DFT results

Calculations on the etch step *ZnBr + HBr(g) → *ZnBr-Br + H (on 1 S), where Br is shared with Zn (HBr splitting its H-Br bond; once the site has reacted with 1 HBr) on sphalerite-type ZnS(110), clean surface (1.22 nm² surface cell) with r2SCAN+rVV10 yield a change in zero-point energy on adsorption, before reaction of 0.01 eV and a difference in zero-point vibrational energy between the product and the separated reactants of 0.09 eV.